| Crystal | Symmetry | System | Functional | Result |
|---|---|---|---|---|
| yttrium oxide fluoride | P2_1/c | F(O) center, growth conditions giving the lowest defect formation energy | r2SCAN with HSE06 band edges | defect formation energy E^f for a mid-gap Fermi level -1.24 eV |
| Sc3Au2Zn9 | Immm | 197Au Mössbauer parameters | r2SCAN | Au Mössbauer ΔE_Q -0.27 mm/s; EFG V_zz (Au) -2.48 ×10²¹ V/m²; (V_xx − V_yy)/V_zz at the Au site 0.43 |
| Sr2RuIrIn4 | Amm2 | - | r2SCAN | (V_xx − V_yy)/V_zz at the Ru site 0.07; EFG V_zz (Ir) 10.4 ×10²¹ V/m²; (V_xx − V_yy)/V_zz at the Ir site 0.62 |
| ordered CdSnSb0.5As1.5 | C2 | - | r2SCAN+rVV10 | single-axis rms displacement u_rms (Cd, 298 K) 0.140 Å; single-axis rms displacement u_rms (Sn, 298 K) 0.110 Å; single-axis rms displacement u_rms (Sb, 298 K) 0.116 Å; single-axis rms displacement u_rms (As, 298 K) 0.114 Å |